Calculated properties

Y3PdAu2In3 (P-62m); r2SCAN; mean Bader charge (Y): 1.73 e; mean Bader charge (Pd): -1.21 e; mean Bader charge (Au): -1.80 e; mean Bader charge (In): -0.13 e
MgCu4Bi (F-43m); r2SCAN; mean Bader charge (Mg): 1.58 e; mean Bader charge (Cu): -0.34 e; mean Bader charge (Bi): -0.24 e